First-principles data

formula & symmetry & theory & result \\
\hline
Hf$_2$RhAs & P2$_1$/m, No. 11 & r²SCAN & Im ε$_{inter}$ at ħω = 3 eV 13; Im ε$_{inter}$ at ħω = 5 eV 12 \\
La$_2$ScZrO & P4/mmm, No. 123 & r²SCAN & Im ε$_{inter}$ at ħω = 3 eV 9.8; Im ε$_{inter}$ at ħω = 5 eV 5.0 \\
CoPdAs & P4/nmm, No. 129 & r²SCAN & Im ε$_{inter}$ at ħω = 0.5 eV 36; Im ε$_{inter}$ at ħω = 0.75 eV 38; Im ε$_{inter}$ at ħω = 1 eV 33; Im ε$_{inter}$ at ħω = 1.25 eV 32; Im ε$_{inter}$ at ħω = 1.5 eV 28; Im ε$_{inter}$ at ħω = 2 eV 18 \\
WCrPt$_6$ & P4/mmm, No. 123 & r²SCAN & Im ε$_{inter}$ at ħω = 3 eV 25; Im ε$_{inter}$ at ħω = 5 eV 7.0 \\
Mg$_2$Cu$_3$Ge & R$\bar{3}$m, No. 166 & r²SCAN & Im ε$_{inter}$ at ħω = 0.5 eV 27; Im ε$_{inter}$ at ħω = 0.75 eV 41; Im ε$_{inter}$ at ħω = 1 eV 55; Im ε$_{inter}$ at ħω = 1.25 eV 55; Im ε$_{inter}$ at ħω = 1.5 eV 35; Im ε$_{inter}$ at ħω = 2 eV 19 \\
NbCo$_5$ & Cmmm, No. 65 & r²SCAN & Im ε$_{inter}$ at ħω = 0.5 eV 51; Im ε$_{inter}$ at ħω = 0.75 eV 47; Im ε$_{inter}$ at ħω = 1 eV 51; Im ε$_{inter}$ at ħω = 1.25 eV 46; Im ε$_{inter}$ at ħω = 1.5 eV 39; Im ε$_{inter}$ at ħω = 2 eV 38 \\
Pt$_2$Ge & Pnma, No. 62 & r²SCAN & Im ε$_{inter}$ at ħω = 0.5 eV 24; Im ε$_{inter}$ at ħω = 0.75 eV 13; Im ε$_{inter}$ at ħω = 1 eV 15; Im ε$_{inter}$ at ħω = 1.25 eV 22; Im ε$_{inter}$ at ħω = 1.5 eV 27; Im ε$_{inter}$ at ħω = 2 eV 26 \\
TiVMoRh & P4mm, No. 99 & r²SCAN & Im ε$_{inter}$ at ħω = 0.5 eV 97; Im ε$_{inter}$ at ħω = 0.75 eV 64; Im ε$_{inter}$ at ħω = 1 eV 56; Im ε$_{inter}$ at ħω = 1.25 eV 56; Im ε$_{inter}$ at ħω = 1.5 eV 67; Im ε$_{inter}$ at ħω = 2 eV 34 \\
In$_{14}$GaBi & P4/mmm, No. 123 & r²SCAN & Im ε$_{inter}$ at ħω = 0.5 eV 222; Im ε$_{inter}$ at ħω = 0.75 eV 80; Im ε$_{inter}$ at ħω = 1 eV 45; Im ε$_{inter}$ at ħω = 1.25 eV 38; Im ε$_{inter}$ at ħω = 1.5 eV 30; Im ε$_{inter}$ at ħω = 2 eV 19 \\
La$_2$RhAu$_3$Ga$_4$ & P$\bar{4}$m2, No. 115 & r²SCAN & Im ε$_{inter}$ at ħω = 0.5 eV 93; Im ε$_{inter}$ at ħω = 0.75 eV 53; Im ε$_{inter}$ at ħω = 1 eV 36; Im ε$_{inter}$ at ħω = 1.25 eV 25; Im ε$_{inter}$ at ħω = 1.5 eV 19; Im ε$_{inter}$ at ħω = 2 eV 18 \\
LaSc5Rh4 & P4/mmm & r²SCAN & Im ε$_{inter}$ at ħω = 0.5 eV 111; Im ε$_{inter}$ at ħω = 0.75 eV 70; Im ε$_{inter}$ at ħω = 1 eV 34; Im ε$_{inter}$ at ħω = 1.25 eV 25; Im ε$_{inter}$ at ħω = 1.5 eV 19; Im ε$_{inter}$ at ħω = 2 eV 14 \\
LaNi$_2$Au & Pmma, No. 51 & r²SCAN & Im ε$_{inter}$ at ħω = 3 eV 12; Im ε$_{inter}$ at ħω = 5 eV 7.4 \\
LaPtSnH$_2$ & P6$_3$/mmc, No. 194 & r²SCAN & Im ε$_{inter}$ at ħω = 0.5 eV 25; Im ε$_{inter}$ at ħω = 0.75 eV 23; Im ε$_{inter}$ at ħω = 1 eV 24; Im ε$_{inter}$ at ħω = 1.25 eV 18; Im ε$_{inter}$ at ħω = 1.5 eV 7.1; Im ε$_{inter}$ at ħω = 2 eV 9.1 \\
MgPd$_5$Si$_2$ & Immm, No. 71 & r²SCAN & Im ε$_{inter}$ at ħω = 0.5 eV 50; Im ε$_{inter}$ at ħω = 0.75 eV 41; Im ε$_{inter}$ at ħω = 1 eV 35; Im ε$_{inter}$ at ħω = 1.25 eV 36; Im ε$_{inter}$ at ħω = 1.5 eV 29; Im ε$_{inter}$ at ħω = 2 eV 17 \\
Hf$_3$Rh$_2$Pd & P4/mmm, No. 123 & r²SCAN & Im ε$_{inter}$ at ħω = 0.5 eV 95; Im ε$_{inter}$ at ħω = 0.75 eV 41; Im ε$_{inter}$ at ħω = 1 eV 21; Im ε$_{inter}$ at ħω = 1.25 eV 14; Im ε$_{inter}$ at ħω = 1.5 eV 11; Im ε$_{inter}$ at ħω = 2 eV 7.9 \\
NbNi$_4$Ru & F$\bar{4}$3m, No. 216 & r²SCAN & Im ε$_{inter}$ at ħω = 3 eV 25; Im ε$_{inter}$ at ħω = 5 eV 7.7 \\
ScCu5Zn2 & P4/mmm & r²SCAN & Im ε$_{inter}$ at ħω = 3 eV 12; Im ε$_{inter}$ at ħω = 5 eV 5.4 \\
BaSrZn4 & Imm2 & r²SCAN & Im ε$_{inter}$ at ħω = 3 eV 9.6; Im ε$_{inter}$ at ħω = 5 eV 3.5 \\
Cu$_4$Au$_4$Sn & I4/m, No. 87 & r²SCAN & Im ε$_{inter}$ at ħω = 0.5 eV 138; Im ε$_{inter}$ at ħω = 0.75 eV 64; Im ε$_{inter}$ at ħω = 1 eV 32; Im ε$_{inter}$ at ħω = 1.25 eV 22; Im ε$_{inter}$ at ħω = 1.5 eV 15; Im ε$_{inter}$ at ħω = 2 eV 12 \\
ScZr2Ga & P4/mmm & r²SCAN & Im ε$_{inter}$ at ħω = 3 eV 12; Im ε$_{inter}$ at ħω = 5 eV 5.9 \\
CaLaPd & P2$_1$/c, No. 14 & r²SCAN & Im ε$_{inter}$ at ħω = 3 eV 6.4; Im ε$_{inter}$ at ħω = 5 eV 5.4 \\
TiIr & Amm2, No. 38 & r²SCAN & Im ε$_{inter}$ at ħω = 3 eV 25; Im ε$_{inter}$ at ħω = 5 eV 14 \\
La2Au3ZnIn4 & P-4m2 & r²SCAN & Im ε$_{inter}$ at ħω = 3 eV 12; Im ε$_{inter}$ at ħω = 5 eV 5.8 \\
tetragonal DyAu2Al2 intermetallic & P4/nmm, tetragonal & r²SCAN & Im ε$_{inter}$ at ħω = 3 eV 8.8; Im ε$_{inter}$ at ħω = 5 eV 7.6 \\